{"compound": "am-Ta2O5 with a surface OH concentration of 4.7 per nm²", "system": "O atom (in C6H19N3OTa; bonded to H and Ta; accepting an H bond from O, donating an H bond to O) of the adsorbed product of the step O-Ta(NMe2)4* + H2O → O-Ta(NMe2)3(OH)* + HNMe2 (earlier: Ta(NMe2)5 binds at O-H and loses NMe2 as HNMe2), coverage = 0.79/nm2", "method": "HSE06 ΔSCF on r²SCAN+rVV10 geometries", "remark": "not checked against measurements; one small patch, and a learned potential made the glass; the surface is metastable, as it has a lower form; the product may have lower forms", "core-level O 1s binding-energy shift (relative to O bonded to 2 H in gaseous H2O) [eV]": -3.91}
{"compound": "the reaction Ta(CH3O)4(NH2)* → Ta(CH3O)4(NH)* + H* on N-terminated ε-TaN(10-11)", "method": "harmonic transition-state theory on optB88-vdW//rev-vdW-DF2", "remark": "the same calculation in rev-vdW-DF2 missed its lab check on barriers", "log10 of the backward rate constant in s⁻¹ (300 °C, per site at unit coverages)": -4.3}
{"compound": "bare TiN(100)", "system": "reaction CCTBA → CO* + C11H10Co2O5* (dissociative adsorption), 1.16 nm² cell", "method": "r²SCAN+rVV10", "remark": "a bond of the adsorbed molecule has already changed", "zero-point correction to the adsorption energy before reaction [eV]": -0.04}
{"compound": "W", "space_group": "Pm-3n", "system": "Ca on W's site, the lowest of the inequivalent sites", "method": "PBEsol on r²SCAN geometries", "remark": "not checked against measurements", "solution energy (against bulk Ca) [eV]": 3.68}
{"compound": "clean GaAs (110)", "system": "reaction Te (adatom) + As (top layer) → Te (top layer) + As (adatom) (incorporation of an adatom), surface cell area 1.35 nm²", "method": "r²SCAN+rVV10", "remark": "not checked against measurements", "incorporation energy (negative if favourable) [eV]": 0.12}
{"compound": "the reaction NiCl2* → NiCl* + Cl* on Ni/Si-terminated NiSi(111) precovered with 2.6 Si per nm²", "system": "1.16 nm² cell", "method": "optB88-vdW//rev-vdW-DF2", "remark": "this method puts whole depositions too far uphill; it may split as it lands", "reaction energy (each species adsorbed separately) [eV]": -0.58}
{"compound": "ionizing electron–Cr(CO)5(PF3) collision producing Cr(CO)4(PF3) + CO⁺ + 2e in the gas phase", "method": "r²SCAN-D4//ωB97X-D3(BJ)", "remark": "not checked against measurements", "thermochemical threshold energy at 0 K [eV]": 15.84}
{"compound": "WOF4(ads) → WF4(ads) + O(ads) on WSi2(112) (tetragonal, Si termination, W precoverage 18.5 nm⁻²)", "system": "1.24 nm² surface supercell", "method": "harmonic transition-state theory on r²SCAN+rVV10//rev-vdW-DF2", "remark": "the same calculation in rev-vdW-DF2 missed its lab check on clean surfaces' barriers; the barrier may be too high, as the path starts above the reactants' lowest state; the surface itself rearranges; the layer is metastable; may be too fast, as any rise to the separated fragments isn't counted; further bonds break past the saddle", "log10 of the reaction probability per collision from the gas (300 °C)": 0.0}
{"compound": "the reaction HCl* → Cl* + H* on Si-terminated IrSi(011) (axes b < a < c) precovered with 5.1 OH per nm²", "system": "1.57 nm² cell", "method": "optB88-vdW//rev-vdW-DF2", "remark": "the same calculation in rev-vdW-DF2 missed its lab check on clean surfaces' barriers; any barrier to entering the layer is left out", "energy of the transition state relative to the gas-phase reactant [eV]": -0.34}
{"compound": "lithium and indium co-doped ZnO, hexagonal BN-like polymorph with planarity enforced, 25% and 25% of cation sites respectively", "system": "no applied stress, one SQS realization with cell contents Zn24Li12In12O48", "method": "DFT (PBEsol)", "remark": "not checked against measurements", "energy relative to the wurtzite phase [meV per formula unit]": 45.4}
{"compound": "gaseous PHBr", "system": "name: bromohydridophosphorus", "method": "G0W0@ωB97X-D3(BJ)//ωB97X-D3(BJ)", "remark": "not checked against measurements", "binding energy of occupied level 7 (counted from the highest, with levels of like energy grouped) [eV]": 14.0, "binding energy of occupied level 8 (counted from the highest, with levels of like energy grouped) [eV]": 19.2, "binding energy of occupied level 9 (counted from the highest, with levels of like energy grouped) [eV]": 20.0, "binding energy of occupied level 10 (counted from the highest, with levels of like energy grouped) [eV]": 25.1}
{"compound": "surface step RuH2(PF3)4(ads) → RuH(PF3)4(ads) + H(ads) on CsCl-structured RuSi(110) with mixed Ru/Si termination", "method": "harmonic transition-state theory on optB88-vdW//rev-vdW-DF2", "remark": "the same calculation in rev-vdW-DF2 missed its lab check on barriers", "log10 of the reaction probability per collision from the gas (300 °C)": -0.3}
{"compound": "F-covered InP(110) at a coverage of 20.4 F atoms/nm², starting from the clean surface", "system": "removal of one surface atom as InF3(g), surface unit cell of 1.47 nm²", "method": "r²SCAN+rVV10", "remark": "not checked against measurements; a rebuilt layer, which a real surface needn't reach; an upper bound", "removal energy (at the easiest site found, with any ligands taken from the surface) [eV]": 4.04}
{"compound": "AlTi2N", "space_group": "P63/mmc", "system": "Os_Ti defect", "method": "r2SCAN meta-GGA", "Bader charge of Os [e]": -1.81, "magnetic moment of Os [μB]": 0, "relaxation volume [Å³]": -4.0, "shortest Os-N distance [Å]": 2.20, "shortest Os-Al distance [Å]": 2.65}
{"compound": "cubic (B1) Zn0.67Mg0.33O with 4.17% Li on the cation sublattice and 2.08% compensating vacancies on the O sublattice", "system": "no applied stress, one SQS realization with cell contents Zn30Mg16Li2O47", "method": "HSE06 on r²SCAN+rVV10 geometries", "remark": "not checked against measurements", "highest filled level relative to the wurtzite phase's (aligned at the anions) [eV]": 0.35, "lowest empty level relative to the wurtzite phase's (aligned at the anions) [eV]": -0.06}
{"compound": "reaction cyclo[C(CH)CCHCHCH]* → cyclo[CCCHCHCH]* + CH* on Si-terminated ZrSi2(021) (axes c < a < b)", "method": "harmonic transition-state theory on optB88-vdW//rev-vdW-DF2", "remark": "the same calculation in rev-vdW-DF2 missed its lab check on barriers; a much lower path may exist", "log10 of the forward rate constant in s⁻¹ (200 °C)": -7.3, "log10 of the forward rate constant in s⁻¹ (300 °C)": -3.6, "log10 of the forward rate constant in s⁻¹ (400 °C)": -1.1, "log10 of the backward rate constant in s⁻¹ (300 °C, per site at unit coverages)": -3.3}